TaNbCN (P63mc) by TM -> density of states N(E) averaged over approximately EF ± 0.4 eV 0.312 states/eV per atom
LaTiP2O8 (C2), Cl(O) (site 4 of 4), 1 in 32 by HISS -> calculated highest occupied to lowest unoccupied eigenvalue gap 1.623 eV, total spin moment ms of the cell 5 Bohr magnetons, largest on-site spin moment 1.341 Bohr magnetons